DFT results

harmonic transition-state theory on RPBE//rev-vdW-DF2 run on reaction Cu(P(CH3)3)(Cp)* → Cu(P(CH3)3)* + (Cp)* on Al-terminated θ-CuAl2(001) precovered with 15.9 Al per nm², 1.83 nm² of surface per periodic cell (remark: the saddle has no imaginary mode on a rigid slab; the saddle is mainly another motion than the bond's breaking; may be too fast, as any rise to the separated fragments isn't counted) finished: log10 of the reactive sticking probability at 300 °C = -2.5
harmonic transition-state theory on RPBE//rev-vdW-DF2 run on reaction Al(CH3)2Cl* → Al(CH3)2* + Cl* on Al-terminated γ-TiAl(110) precovered with 3.7 CH3CH(CH3)O per nm², 1.37 nm² of surface per periodic cell (remark: the layer rearranges into a higher form than its reference, and a lower one may exist; the search may have missed a lower arrangement of the layer; any barrier to entering the layer is left out; no saddle, as the path falls straight to the products; may be too fast, as any rise to the separated fragments isn't counted) finished: common logarithm of the reaction probability per surface collision from the gas phase at 300 °C, layer blocking not included = -21.2
harmonic transition-state theory on rev-vdW-DF2 run on the reaction Ru(dmpd)2* → Ru(CH3C(CH)CHC(CH2)CH3)(dmpd)* + H* on Ru(0001) precovered with 7.5 O per nm², 1.59 nm² cell, dmpd: 2,4-dimethylpentadienyl (remark: this method missed its lab check on clean surfaces' barriers; any barrier to entering the layer is left out; may be too fast, as any rise to the separated fragments isn't counted) finished: common logarithm of the reaction probability per surface collision from the gas phase at 300 °C, layer blocking not included = 0.0
harmonic transition-state theory on r2SCAN+rVV10//rev-vdW-DF2 run on the reaction Al(CH3)2Cl* → Al(CH3)Cl* + CH3* on Al-terminated Al3Ta(110) precovered with 17.9 Ta per nm², 1.4 nm² cell (remark: the same calculation in rev-vdW-DF2 missed its lab check on clean surfaces' barriers; no saddle, as the path falls straight to the products; may be too fast, as any rise to the separated fragments isn't counted; further bonds break past the saddle) finished: log10 of the reactive sticking probability at 300 °C = 0.0